| Compound | Symmetry | Case | Functional | Remark | Result | measured |
|---|---|---|---|---|---|---|
| reaction Ru(Me-amd)2(CO)2* → Ru(Me-amd)(CO)2* + Me-amd* on Ru/Si-terminated CsCl-type RuSi(110) | - | Me-amd: N,N'-dimethylacetamidinate | RPBE//rev-vdW-DF2 | the path may rise further; only an estimate, as no saddle converged | energy of the transition state relative to the gas-phase reactant 1.91 eV | - |
| the reaction Ru(cymene)(tmm)* → Ru(cymene)* + tmm* on Ru(0001) precovered with 7.5 CO per nm² | - | 1.59 nm² cell, cymene: p-cymene, tmm: trimethylenemethane | harmonic transition-state theory on r2SCAN+rVV10//rev-vdW-DF2 | the same calculation in rev-vdW-DF2 missed its lab check on clean surfaces' barriers; the path may rise further; only an estimate, as no saddle converged; may be too fast, as any rise to the separated fragments isn't counted | log10 of the forward rate constant in s⁻¹ (200 °C) 3.7; log10 of the forward rate constant in s⁻¹ (300 °C) 5.1; log10 of the forward rate constant in s⁻¹ (400 °C) 6.1 | - |
| amorphous Ga-Zn oxide (Ga:Zn = 1:2) | - | Zn atom (neighbours O at 1.92, 2.06 and 2.28 Å; H at 1.55 Å; nearest metal Zn at 3.26 Å; 1.55 Å from the defect) at interstitial H (charge -1; as H on metal; nearest metals Zn at 1.6 Å, Ga at 2.9 Å, Zn at 3.0 Å, Zn at 3.2 Å and Ga at 3.4 Å) | r²SCAN | such values missed their lab check; a learned potential made the glass; usually not the lowest form at this charge | quadrupole coupling C_Q of ⁶⁷Zn -36.7 MHz; field-gradient asymmetry η 0.66 | - |
| HfO2 | Pca21 | C on O's site, on the O site with 3 Hf neighbours at a mean 2.10 Å, net spin 1 μB at charge +1 and 0 μB at charge 0, in a metastable form at charge +1 | HISS | such values missed their lab check | vertical emission energy if radiative (electron capture at charge +1) 2.07 eV; vertical photoionization energy (electron release from charge 0) 4.49 eV; vertical emission energy if radiative (hole capture at charge 0) 2.48 eV; vertical photoionization energy (hole release from charge +1) 4.89 eV | - |
| vanadium carbide | Fm3̄m | - | RPBE | - | lattice constant a 4.179 Å | a = 4.16 Å |
| copper | Fm3̄m | cleavage through a sheet of In on Cu sites in the (111) plane, 9.04 In per nm² or 1 per 2 primitive cells of the plane, neutral cell, cut between atomic planes 2.06 Å apart | PBEsol on rescaled r2SCAN geometries | not checked against measurements | relaxed work of separation (both faces together) 1.591 J/m² | - |
| monoclinic zirconium dioxide | - | Mn(Zr) center, charge -1, spin 2, about C1 symmetry, nucleus: Zr with 7 O at 2.06 to 2.31 Å, 3.3 Å from the atom with the most spin | r2SCAN on HSE06 geometries | not checked against measurements | quadrupole coupling eQVzz/h of ⁹¹Zr -27.3 MHz | - |
| amorphous In-Ga-Zn-O (In:Ga:Zn = 10:1:1) | - | O atom (bonded to 4 In; 3.42 Å from the defect) at interstitial H (charge -1; as H on metal; nearest metals In at 1.9 Å, In at 2.0 Å, Zn at 2.5 Å, In at 3.0 Å and In at 3.6 Å) | r²SCAN | such values missed their lab check; a learned potential made the glass; usually not the lowest form at this charge; the sign means little, as η is near 1 | quadrupole coupling C_Q of ¹⁷O 2.66 MHz; field-gradient asymmetry η 0.97 | - |
| monoclinic Hf₀.₅Zr₀.₅O₂, space group P21/c, doped with barium (3.12% of cation sites) and containing 1.56% compensating oxygen vacancies | - | clamped to the polar phase's (001) plane at -2% biaxial strain, in its own lowest orientation, one quasi-random Zr16Hf15BaO63 cell | GGA-PBEsol | not checked against measurements | energy relative to the polar Pca21 film -29.4 meV per formula unit | - |
| hydroxylated wurtzite ZnO(0001) with a bridging OH density of 5.6 × 10¹⁴ cm⁻² | - | surface Zn atom (bonded to 4 O; 1.3 Å below the adsorbate-free surface's top heavy atom; one of 2 alike) beside reacted iPrOH (split into C3H7O (on Zn) and H (on O)), coverage 0.92 per nm² | r2SCAN ΔSCF on r2SCAN+rVV10 geometries | the slab has an unscreened polarization field; other products may be lower | final-state (screening) part of the Zn 2p3/2 shift (relative to the substrate's own line) 0.20 eV | - |
| diamond cubic Si | Fd-3m | Sn on Si's site next to Te on Si's site, net spin 1 μB at charge +1 and 0 μB at charge 0 | DD-r2SCAN | depends on the cell's size | transition level above valence band (+1/0) 0.99 eV; transition level below conduction band (+1/0) 0.15 eV | - |
| beta-gallium(III) oxide | C2/m | S(O)–Li(Ga) center, charge +2, on the Ga site with 6 O at 1.94 to 2.07 Å and the O site with 4 Ga at 1.87 to 2.07 Å, atom: S with 2 O at 1.60 Å, 1 Li at 2.30 Å and 1 Ga at 2.41 Å, part of the defect | r2SCAN ΔSCF | such values missed their lab check, which had only other elements | core-level S 2p binding-energy shift (relative to S on O's site at charge 0) 5.16 eV; initial-state part of the S 2p shift (relative to S on O's site at charge 0) 4.84 eV; final-state (screening) part of the S 2p shift (relative to S on O's site at charge 0) 0.32 eV | - |